Simulation summary

At the rMS-RPBEl level, MgZn3O2S2 (C2) shows a reciprocal of the direction-averaged inverse hole effective mass of 0.598 m0.